DFT results

a-In–Ga–Zn–O with cation ratio In:Ga:Zn = 2:1:2, In atom (neighbours O at 2.11, 2.11, 2.19, 2.21, 2.23 and 2.59 Å; nearest metal Zn at 2.94 Å; 4.19 Å from the defect) at an O vacancy (charge +1; the missing O was bonded to 2 In and 1 Ga; nearest metals In at 1.7 Å, In at 2.1 Å, Ga at 2.1 Å, Ga at 3.2 Å and Zn at 3.4 Å) | r²SCAN (remark: a learned potential made the glass; it may ionize in a larger cell; this form is never the stable one in HSE06) | net s spin on the atom (in its PAW sphere) 0.002 electrons | net p spin on the atom (in its PAW sphere) 0.000 electrons | net d spin on the atom (in its PAW sphere) 0.000 electrons
pristine rhodium (111) substrate, C atom (bonded to 3 H and C; C-C 1.50 Å) of intact adsorbed acetylacetone (enol), areal coverage of 1.01 per square nanometer | r²SCAN ΔSCF on r²SCAN+rVV10 geometries (remark: its lab check passed, but had no case like this) | core-level C 1s binding energy (from the Fermi level, calibrated to one measured line) 284.51 eV
rearranged hydroxylated h-La2O3(0001) (OH-terminated) + 1.7 adsorbed HF/nm², surface area of 1.20 nm² per cell | r²SCAN+rVV10 (remark: a rebuilt layer, which a real surface needn't reach) | mean Bader charge (added H bonded to 1 O) 0.59 e | mean H-O bond length (added H bonded to 1 O) 0.983 Å
pristine Ru(0001) slab, band of the rock of CH3 bonded to N (mixed with the antisymmetric N-C stretch of CH3 bonded to N; the 3rd highest in wavenumber of 4 such; 2 modes per cell) at the reacting site after the step Hf(NMe2)4 → Hf(NMe2)3* + NMe2*, in-plane cell area of 1.0 nm² | r²SCAN+rVV10 (remark: the product may have lower forms) | share of the named motion in the band 56 %
chlorinated m-HfO2(-111) with 9.2 Cl/nm², reaction Hf* + 4 Cl* + 2 PEt3(g) → Hf vacancy + HfCl4(PEt3)2(g) at a top Hf atom (originally bonded to 4 O and 3 Cl), surface area of 1.31 nm² per cell | rev-vdW-DF2//r²SCAN+rVV10 (remark: not checked against measurements; includes the strain of a crowded layer; may include a rearrangement of the surface) | overall reaction energy per atom removed -1.08 eV
alpha-cristobalite SiO2 (101) surface carrying 4.9 × 10¹⁴ single silanols/cm², band of the bend of OH bonded to Si (mixed with the motion of the slab's own bonds; the lower in wavenumber of 2 such; one mode per cell) at the reacting site after the step O-H* + SiH2I2 → O-SiH2I* + HI, in-plane cell area of 1.6 nm² | r²SCAN+rVV10 (remark: not checked against measurements; the product may have lower forms; less sure, as it couples to atoms that were held) | infrared intensity (per cell, field normal to the surface) 4.4 km/mol
a-In–Ga–Zn–O with cation ratio In:Ga:Zn = 5:1:6, O atom (bonded to 2 In and 2 Zn; 3.88 Å from the defect) at an O vacancy (charge 0; the missing O was bonded to 2 In and 2 Zn; nearest metals Zn at 2.1 Å, In at 2.3 Å, Zn at 2.3 Å, In at 2.5 Å and Zn at 2.9 Å) | r²SCAN (remark: not checked against measurements; a learned potential made the glass; it may ionize in a larger cell; with the core hole its sign may differ) | initial-state O 1s binding-energy shift (relative to its element's mean in the defect-free film) -0.12 eV | initial-state O 1s binding-energy shift (relative to the same atom without the defect) 0.13 eV
InGaZnO4 (amorphous, low density, 5.24 g/cm³), O atom (bonded to 2 In and 1 Zn at 1.97 to 2.07 Å), melt-quench model no. 7, without defects | r²SCAN with semicore states (remark: such values missed their lab check; a learned potential made the glass) | quadrupole coupling C_Q of ¹⁷O -4.90 MHz
the reaction MoO(OH)I2* + H* → MoOI2* + H2O* on Mo(111) | optB88-vdW//rev-vdW-DF2 (remark: this method puts whole depositions too far uphill; a bond is so stretched that an adsorbate may be little more than its pieces) | reaction energy (each species adsorbed separately) 1.21 eV
Si-I, Zr_i defect, at the energy minimum of the migration path | HSE06 (remark: the same calculation in r2SCAN missed its lab check) | isotropic principal value of the elastic dipole (positive if it expands the crystal) (charge +1, Fermi level at the valence band top) 9.6 eV
gaseous CH2Cl2, name: dichloromethane | ωB97M-V without VV10//ωB97X-D3(BJ) | dipole moment 1.62 D | mean static electronic polarizability 6.47 Å³
β-Ga2O3 (space group C2/m), Fe migration by the interstitial mechanism, path: the lowest for long-range travel along one line, charge +3 | PBEsol (remark: a rival form or path lies close; the supercell may bias an open shell's anisotropy; not checked against measurements) | lowest principal value of the saddle's elastic dipole less the ground state's orientation average (positive if it expands the crystal) -5.8 eV | middle principal value of the saddle's elastic dipole less the ground state's orientation average (positive if it expands the crystal) -1.4 eV | highest principal value of the saddle's elastic dipole less the ground state's orientation average (positive if it expands the crystal) 2.9 eV
β-Si3N4(0001) with 6.0 OH and 6.0 NH per nm², after replacing 4.0 OH per nm² by F, 1.50 nm² cell | r²SCAN+rVV10 (remark: the starting surface has a lower form) | mean Bader charge before the modification (surface Si bonded to 1 F of the added atoms) 3.25 e | mean Bader charge after the modification (surface Si bonded to 1 F of the added atoms) 3.27 e | mean length of the intact back bonds to N before the modification (surface Si bonded to 1 F of the added atoms) 1.724 Å | mean length of the intact back bonds to N after the modification (surface Si bonded to 1 F of the added atoms) 1.711 Å
pristine (110) facet of W, ordered monolayer of the carboxylic acid C11H5F17O2 (R-COOH → RCOO* + ½ H2, R = 1H,1H,2H,2H-perfluorodecyl) | r²SCAN+rVV10 on rev-vdW-DF2 geometries (remark: not checked against measurements; a small difference, which magnifies errors; at one density or more, a carboxylate has bent over, and binds through its carbon too) | reaction energy per added molecule (on going from 2.83 to 3.54 per nm², negative if favourable) -3.2 eV
RuAl (space group Pm-3m), lithium diffusing by the vacancy mechanism, replacing ruthenium, with a ruthenium-site vacancy as its partner | optB86b-vdW on r²SCAN geometries (remark: not checked against measurements; an upper bound; activation energies built on it missed their lab check) | migration barrier (in all three dimensions) 2.24 eV | top of the highest hop in which the guest moves (above the lowest guest-vacancy pair) 1.14 eV
GaF3(01-12) at its sixfold site, reaction Ga* + 3 F* + 3 HCl(g) → Ga vacancy + GaCl3(g) + 3 HF(g) at a top Ga atom (originally bonded to 6 F), 2.01 nm² cell | r²SCAN+rVV10 (remark: this method missed its lab check on which materials etch) | overall reaction energy per atom removed 3.52 eV
OH-terminated m-ZrO2(-111) (4.5 bridging OH nm⁻²), O atom (in C6H18N3O3Zr; bonded to C and O) of the adsorbed product of the step O-Zr(NMe2)3* + O3 → O-Zr(NMe2)2(NMeCH2-OOOH)* (earlier: Zr(NMe2)4 binds at O-H and loses NMe2 as HNMe2), areal coverage of 0.75 per square nanometer | r²SCAN ΔSCF on r²SCAN+rVV10 geometries (remark: its lab check passed, but had no case like this; the product may have lower forms; less sure, as electrons probably drifted into a level that the hole pulls down) | core-level O 1s binding energy (from the vacuum level of the adsorbate-free surface, calibrated to one measured line) 538.17 eV | core-level O 1s binding-energy shift (relative to the substrate's own line) 3.51 eV | final-state (screening) part of the O 1s shift (relative to the substrate's own line) 0.53 eV
Pd2B (space group Pnnm) | r²SCAN (remark: not checked against measurements) | product ρλ of resistivity and mean free path (constant mean free path, along a) 12.9 ×10⁻¹⁶ Ω m² | product ρλ of resistivity and mean free path (constant mean free path, along b) 7.73 ×10⁻¹⁶ Ω m² | product ρλ of resistivity and mean free path (constant mean free path, along c) 22.5 ×10⁻¹⁶ Ω m² | product ρλ of resistivity and mean free path (constant mean free path, averaged over directions) 11.9 ×10⁻¹⁶ Ω m²
the reaction Ti(NH2)Cl4* + H* → Ti(NH2)Cl3* + HCl* on N/Ti-terminated TiN(100) | harmonic transition-state theory on RPBE//rev-vdW-DF2 (remark: only an estimate, as no saddle converged; a reactant or product has no intact minimum) | log10 of the forward rate constant in s⁻¹ (200 °C, per site at unit coverages) -2.4 | log10 of the forward rate constant in s⁻¹ (300 °C, per site at unit coverages) 0.4 | log10 of the forward rate constant in s⁻¹ (400 °C, per site at unit coverages) 2.4
BAs (space group F-43m), arsenic vacancy at a coherent twin boundary with (111) as the twin plane, rotation twin, charge state +1, relative to the same bulk site on the lower-energy side of the polar boundary | r²SCAN (VASP) (remark: not checked against measurements; uncertain by about 0.005 eV from the potential step across the fault) | site energy (1.1 Å from the fault's middle towards the cation face, in hexagonal stacking) 0.077 eV | site energy (1.7 Å from the fault's middle towards the anion face, in cubic stacking) 0.007 eV | site energy (3.8 Å from the fault's middle towards the cation face, in cubic stacking) 0.098 eV | site energy (4.5 Å from the fault's middle towards the anion face, in cubic stacking) 0.004 eV | site energy (6.6 Å from the fault's middle towards the cation face, in cubic stacking) 0.040 eV
a-In–Ga–Zn–O with cation ratio In:Ga:Zn = 2:1:1, O atom (bonded to 3 In and 1 Zn at 2.00 to 2.44 Å), melt-quench model no. 4, without defects | HSE06 on r²SCAN geometries (remark: such values missed their lab check; a learned potential made the glass) | quadrupole coupling C_Q of ¹⁷O -2.70 MHz
gaseous CuCl(vtms)⁻, doublet, anion of: chloro(vinyltrimethylsilane)copper | ωB97X-D3(BJ) | Cu-Cl distance 2.173 Å | shortest Cu-C distance (center to ligand) 2.003 Å | longest Cu-C distance (center to ligand) 2.129 Å | Cl-Cu-vtms angle 164 degrees
CoSi (space group P2_13), self-supporting film (orientation (100), thickness 0.44 nm), slab of 8 atomic layers ending in Co/Si on each side, both truncated 1.32 Å above the next Co/Si plane, 300 K, current flow along the in-plane <100> axis of higher conductance | PBEsol on rescaled r²SCAN geometries (remark: not checked against measurements; functionals differ widely on its moments) | ballistic conductance per width (Fermi level shifted by -0.2 eV) 2.53 G₀/nm | ballistic conductance per width (Fermi level shifted by -0.1 eV) 3.01 G₀/nm | ballistic conductance per width (Fermi level shifted by +0.1 eV) 4.00 G₀/nm | ballistic conductance per width (Fermi level shifted by +0.2 eV) 3.58 G₀/nm
Ba3Ir4Ge16 (space group I4/mmm), r2SCAN lattice parameters and atomic positions | HSE06 + Boltzmann transport with a constant mean free path (remark: the same calculation in r2SCAN missed its lab check; a component's sign depends on the scattering that is assumed) | ordinary weak-field Hall coefficient at 295 K (negative if electron-like) (field along a) 1.43 ×10⁻¹⁰ m³/C | ordinary weak-field Hall coefficient at 295 K (negative if electron-like) (field along c) -3.21 ×10⁻¹⁰ m³/C | ordinary weak-field Hall coefficient at 295 K (negative if electron-like) (averaged over directions) -0.117 ×10⁻¹⁰ m³/C
Re3N (space group P-6m2), grain-boundary-free, perfectly rough surfaces (p = 0), orientationally averaged | r²SCAN with spin–orbit coupling + a Boltzmann size-effect model (remark: not checked against measurements; its bulk resistivity comes from a calculation that missed its lab check) | thin-film resistivity at 295 K (5 nm thick) 25.0 μΩ cm | thin-film resistivity at 295 K (10 nm thick) 20.3 μΩ cm | thin-film resistivity at 295 K (20 nm thick) 17.9 μΩ cm | thin-film resistivity at 295 K (50 nm thick) 16.5 μΩ cm
a-In–Ga–Zn–O with cation ratio In:Ga:Zn = 1:1:2, Zn atom (neighbours O at 1.89, 1.94, 2.03 and 2.22 Å; nearest metal Ga at 3.22 Å; 2.47 Å from the defect) at interstitial H (charge +1; as a hydroxyl; nearest metals In at 2.5 Å, Zn at 2.5 Å, Zn at 2.5 Å, Ga at 2.9 Å and In at 3.2 Å) | HSE06 on r²SCAN geometries (remark: such values missed their lab check; a learned potential made the glass) | quadrupole coupling C_Q of ⁶⁷Zn 29.8 MHz | field-gradient asymmetry η 0.39
(Zn, Ta) co-doped layered hexagonal AlN with 33.3% Zn and 16.7% Ta on the cation sites, layers held flat, zero pressure, one Al24Zn16Ta8N48 SQS | r²SCAN (remark: not checked against measurements) | lattice constant a 3.384 Å | lattice constant c 4.409 Å
CaCu2Si2 (space group I4/mmm), r2SCAN lattice parameters and atomic positions | LAK | mean Fermi velocity 8.71 ×10⁵ m/s
zinc-blende GaSb (space group F-43m), interstitial Ru | r²SCAN+rVV10 (remark: the guest may have taken a host atom's site) | distance from the Ru atom to its nearest neighbour, Ga (charge +1) 2.43 Å
bare Cu(111), (diisopropylamino)silane adsorbed on a full inhibitor layer of butanethiol (bound by BuSH → C4H9S* + ½ H2; 6.1 per nm²), less one molecule per cell,, 1.48 nm² cell | transition-state theory on r²SCAN+rVV10 (remark: not checked against measurements; with estimated vibrations) | log10 of the rate constant of molecular desorption in s⁻¹ (150 °C) 12.6
layered hexagonal AlN, held flat, coherent with the wurtzite (0001) plane under +3% biaxial strain | r²SCAN (remark: not checked against measurements) | energy relative to the wurtzite film 221.2 meV per formula unit
gas-phase dissociative ionization e⁻ + AcOnBu → CH3C(O)OCH2⁺ + nPr + 2 e⁻, parent molecule: butyl acetate | r²SCAN-D4//ωB97X-D3(BJ) | thermochemical threshold energy at 0 K 10.70 eV